Calculated properties

We ran RPBE on diffusion of the pair of substitutional C and a vacancy on Si sites along the coincidence interface of tetragonal MoSi2(110) with Ta-terminated WC-type TaN(0001) (matched at 4:9 surface cells, rotated by 0.1°, TaN strained by 2.8% and 2.5%) (remark: the same calculation in r2SCAN missed its lab check; an idealized interface; may be too low, as the bulk's cell is small) and found that its migration barrier in the easiest direction minus the bulk's, plus the segregation energy is -2.07 eV.